Computed values

| Formula | Symmetry | Case | Theory | Remark | Result |
|---|---|---|---|---|---|
| 4H-carborundum | P6_3mc | Zn in an interstitial position (Zn_i), 4H polytype, +2 charge state, free-carrier scattering neglected, directionally averaged | r2SCAN + T-matrix and Boltzmann transport | this method missed its lab check on dopants that give free carriers; the defect's scattering is probably a little low; rough, as it's largely extrapolated to long waves | lattice part of the thermal conductivity at 300 K with 1 × 10²¹ defects per cm³ 67.4 W/(m K) |
| α-aluminum(III) oxide | R-3c | Mg substitutional on Al (Mg_Al), q = -1, defect density 1×10²⁰ cm⁻³, without phonon-carrier scattering, orientational average | PBEsol (partly with r2SCAN force constants) + T-matrix and Boltzmann transport | the same calculation in r2SCAN missed its lab check on dopants that give free carriers; the defect's scattering is probably a little low | lattice thermal conductivity κL at 300 K including only the force-constant perturbation of the defect 35.0 W/(m K) |
| gallium monoarsenide (GaAs) | - | Sb substitutional on Ga (Sb_Ga), 1E20 defects/cc, defect charge +2, free-carrier scattering off | PBEsol (partly with r2SCAN force constants) + T-matrix and Boltzmann transport | the same calculation in r2SCAN missed its lab check on dopants that give free carriers; the defect's scattering is probably a little low; the change in the bonds probably reaches beyond the atoms calculated; from a small supercell, whose images affect the defect strongly | 300 K lattice thermal conductivity with phonon MFPs boundary-limited to 20 nm 5.28 W/(m K); 300 K lattice thermal conductivity with phonon MFPs boundary-limited to 100 nm 10.9 W/(m K); 300 K lattice thermal conductivity with phonon MFPs boundary-limited to 1000 nm 19.9 W/(m K) |
| wurtzite AlN | P63mc | Ru on Al's site, charge +1, no free-carrier scattering, averaged over directions | HSE06 (partly with r2SCAN force constants) + T-matrix and Boltzmann transport | the same calculation in r2SCAN missed its lab check on dopants that give free carriers; the defect's scattering is probably a little low; from a small supercell, whose images affect the defect strongly | kL (300 K, defect conc. 1e17 cm⁻³) 338 W/(m K); lattice thermal conductivity κL (300 K, 1e18 defects/cm³) 324 W/(m K); phonon contribution to the thermal conductivity at 300 K with 1 × 10¹⁹ defects per cm³ 260 W/(m K); lattice thermal conductivity at 300 K for a defect concentration of 1 × 10²⁰ cm⁻³ 131 W/(m K); lattice part of the thermal conductivity at 300 K with 1 × 10²¹ defects per cm³ 39.8 W/(m K) |